Calculated properties

When SnTiO3 (tin titanium oxide) (Amm2, #38) is calculated with r²SCAN (remark: doubtful), the mean distance from the Sn site to its first shell of neighbours is 2.181 Å.